Calculated properties

When LiNb<sub>6</sub>O<sub>12</sub> (P1, #1) is calculated with HSE06 hybrid DFT, the calculated VBM–CBM gap is 0.0 eV. When Bi4W2TeO15 (C2/c) is calculated with r2SCANh, the cell volume per atom is 13 Å³ per atom. We ran r2SCAN meta-GGA on Sr<sub>3</sub>LaSc<sub>8</sub>O<sub>16</sub> (Pm, #6) and found that its formation enthalpy is -3.6 eV atom⁻¹. When RbLi5Nb6O12 (P-3) is calculated with r2SCAN meta-GGA, the average surface energy of the equilibrium crystal shape is 0.71 J/m2, the percentage of total facet area from the dominant form in the equilibrium morphology is 69 %, the particle flatness (Wulff model) is 4.1, the elongation of the equilibrium crystal shape is 1, the particle sphericity from the Wulff construction is 0.64 and the nanoparticle formation energy (size 5 nm) is -2.400 eV atom⁻¹. When Y2Be3N4 (Fmmm) is calculated with r2SCAN meta-GGA, the density is 4.36 g/cm3, the energy relative to competing phases is 270 meV/atom and the E<sub>coh</sub> is 5.59 eV atom⁻¹. When Cs2S2 (Immm) is calculated with r2SCAN+rVV10, the compression modulus is 15 GPa. When Cs<sub>3</sub>InS<sub>3</sub>(10-1) surface (C2/m, #12) is calculated with r2SCAN+rVV10, the surface energy σ is 0.3 J/m2. When Sc<sub>2</sub>Zr<sub>3</sub>Si<sub>3</sub> (P6<sub>3</sub>/mcm, #193) is calculated with r2SCAN meta-GGA, the cell volume per atom is 19 Å³ per atom. We ran r2SCAN+rVV10 on Cr<sub>2</sub>Sn<sub>3</sub>O<sub>8</sub>(P<sub>2</sub>O<sub>7</sub>)<sub>2</sub> (P-1, #2) and found that its formation enthalpy is -2.1 eV atom⁻¹. We ran DFT (PBEsol) on Mn<sub>4</sub>AuB<sub>4</sub> (Immm, #71) and found that its compression modulus is 237 GPa. We ran r2SCAN+rVV10 on SrCaTeSe (P4/nmm, #129) and found that its formation enthalpy is -2.2 eV atom⁻¹. We ran r2SCAN meta-GGA on interstitial H in Ti2SnSb3 (Fmm2) and found that its binding energy of a single interstitial H atom is -0.34 eV, its lattice volume expansion due to a single hydrogen interstitial is 5.7 Å^3 and its change in total magnetic moment of the cell on adding one H atom is 0.00 μ_B. When NaTiO(OH)<sub>3</sub> (R-3, #148) is calculated with HSE06 hybrid DFT, the calculated minimum direct energy gap is 7.05 eV, the density is 2.23 g/cm3 and the energy relative to competing phases is 55 meV/atom. When InGa<sub>3</sub>(BO<sub>3</sub>)<sub>4</sub> (C2/c, #15) is calculated with r2SCAN+rVV10, the electron density-of-states effective mass is 0.53 m_e, the valence-band DOS effective mass is 9.11 m_e, the minimum energy separation to the next conduction band for states near the CBM is 0.72 eV, the smallest principal value of the conduction-band effective mass tensor is 0.49 m_e, the m*<sub>e</sub> along the heaviest axis is 0.65 m_e and the splitting between the spin-up and spin-down conduction band minima is 0.00 eV. When NdBi<sub>15</sub>SbOSe<sub>10</sub> (Pm, #6) is calculated with r2SCAN+rVV10 (remark: 4f moments left out), the net magnetization is 0.0 μB per atom. We ran r2SCAN+rVV10 on Cs5As3O10 (C2/c) and found that its compression modulus is 27 GPa.